LC-ωPBE-D3(BJ)/SMD//B3LYP-D4 gives the Si(NH2)3-NHSiF3 + H3PO4 reaction in water (Si–N bond breaking, silicon nitride cluster model) (explicit solvation by 3 further H2O, 1 mol dm⁻³ etchant, by an associative mechanism) (remark: this method missed its lab check; the change with temperature is unreliable; probably overstates the barrier, as another protonated group would leave first; ωB97M-V's Si-N barriers are far below those from measured etch rates) a log10 of the Eyring rate per bond in s⁻¹ (80 °C, 1 mol/L of etchant) of -6.6 and a log10 of the Eyring rate per bond in s⁻¹ (160 °C, 1 mol/L of etchant) of -3.1. r2SCAN on r2SCAN+rVV10 geometries predicts that a C atom (bonded to 3 F and C) of intact adsorbed CF3COOH on bare RuAl(110) (coverage 1.00 per nm²) has a Bader charge of C (ground state) of 1.85 e, a Bader charge of C (with the core hole, counting its charge) of 0.85 e and an adsorbate's gain of Bader electrons with the core hole (which overstates the charge transfer) of 0.59. scalar-relativistic LDA predicts that a free pair of neutral silver and mercury atoms (most stable electronic state found, E = 0 for the dissociated atoms) (remark: not checked against measurements) has an interaction energy (0.4 Å apart) of 8300.5 eV, an interaction energy (0.45 Å apart) of 5783.7 eV, an interaction energy (0.5 Å apart) of 4159.2 eV, an interaction energy (0.6 Å apart) of 2307.1 eV, an interaction energy (0.7 Å apart) of 1329.2 eV and an interaction energy (0.8 Å apart) of 784.4 eV. r2SCAN + Boltzmann transport with a constant mean free path gives CsCl-type ScIr (crystal structure from r2SCAN) (remark: not checked against measurements) a transverse orbital magnetoresistance Δρ/ρ (averaged over three axes, with field times mean free path at 100 T nm) of 4.8 %, a transverse orbital magnetoresistance Δρ/ρ (averaged over three axes, with field times mean free path at 1000 T nm) of 110 %, a longitudinal orbital magnetoresistance Δρ/ρ (averaged over three axes, with field times mean free path at 100 T nm) of 0.39 % and a longitudinal orbital magnetoresistance Δρ/ρ (averaged over three axes, with field times mean free path at 1000 T nm) of 2.6 %.